First-principles data

an MFM capacitor at V = 0 (film: Pca21 ZrO2 (001), both electrodes: MoN (0001) with N termination) (8-cation-plane slab, MoN of NiAs type strained in plane to fit the ferroelectric, abrupt interfaces, no domain walls, P taken relative to the cubic CaF2-type phase, planes counted from the interface where P points into the film) was studied in r²SCAN+rVV10 (remark: not checked against measurements; the electrode is strained by up to 7.6%; an electrode reconstructed), where its out-of-plane polar cation-anion offset in cation plane 2 equals 0.38 Å, its out-of-plane polar cation-anion offset in cation plane 3 equals 0.39 Å, its out-of-plane polar cation-anion offset in cation plane 4 equals 0.39 Å, its out-of-plane polar cation-anion offset in cation plane 5 equals 0.39 Å, its out-of-plane polar cation-anion offset in cation plane 6 equals 0.40 Å and its out-of-plane polar cation-anion offset in cation plane 7 equals 0.40 Å. The V_In-V_O associate in monoclinic ZnGaInO4 [P2/m, monoclinic] (cation-ordered cell, minimum-energy defect configuration for every charge state) was studied in DD-r²SCAN (remark: not checked against measurements), where its transition level above valence band (0/-1) equals 1.77 eV, its pressure coefficient of the transition level's height above the valence band (0/-1) equals -9 meV/GPa and its pressure coefficient of the transition level's depth below the conduction band (0/-1) equals 32 meV/GPa. the reaction 3 MoH2Cp2(g) + 2 Si2Cl6(g) → Mo3Si(s) + 3 SiCl4(g) + 6 CpH(g) was studied in ωB97M(2) with measured sublimation enthalpies and rev-vdW-DF2's formation energy of the solid (remark: the same calculation in ωB97M-V missed its lab check), where its reaction enthalpy at 298 K equals -0.87 eV. Within RPBE on r²SCAN geometries, palladium on a ruthenium site at a coherent twin boundary (CTB) on (111) in cubic Ru [Fm-3m, cubic] (remark: not checked against measurements; the reference site may not be converged) is found to have a segregation energy (on the site nearest the fault plane, negative if bound) of 0.251 eV and a segregation energy (on the lowest site near the fault, negative if bound) of -0.059 eV. Li_i in cubic AlLi [Fd-3m, cubic] was studied in RPBE + transition-state theory with r²SCAN vibrations (remark: the same calculation in r2SCAN missed its lab check on diffusion in compounds; the barrier is too low for transition-state theory), where its log10 of the defect's own diffusion coefficient in cm²/s at 300 °C equals -3.6. An O atom (bonded to 1 In, 2 Ga and 1 Zn; to 2 In and 2 Ga without the defect; 3.77 Å from the defect) at interstitial H (charge -1; as a hydroxyl; nearest metals Ga at 2.4 Å, Zn at 2.6 Å, Zn at 2.8 Å, In at 2.9 Å and Ga at 3.0 Å) in amorphous In-Ga-Zn oxide (In:Ga:Zn = 4:2:3) was studied in DFT (r2SCAN) (remark: not checked against measurements; a learned potential made the glass; metals trap two of the electrons, and in HSE06 such forms are almost never as stable as charge +1; without the cell's charged background, about 0.2 eV higher per unit of positive charge; with the core hole its sign may differ), where its initial-state O 1s binding-energy shift (relative to its element's mean in the defect-free film) equals -0.05 eV and its initial-state O 1s binding-energy shift (relative to the same atom without the defect) equals -0.42 eV. Within DFT (r2SCAN), Ta_Al in θ-Al2Cu [I4/mcm, tetragonal] (remark: not checked against measurements) is found to have a relaxation volume of 0.8 Å³, a slope of the formation energy with tensile biaxial strain in the (001) plane of 1 meV/% and a slope of the formation energy with tensile strain under uniaxial stress along [100] of 0 meV/%. Within HISS, the N_O defect in a-In-Ga-Zn-O with a cation ratio of In:Ga:Zn = 10:1:1 (on a fourfold-coordinated O site with In neighbors at 2.09, 2.15, 2.26 and 2.42 Å in the defect-free host) (remark: a learned potential made the glass; not checked against measurements, and a related check on crystals missed; one site in one model; includes a lasting rearrangement of the glass) is found to have a transition level below conduction band (+1/-1) of 0.70 eV and a transition level above valence band (+1/-1) of 2.29 eV.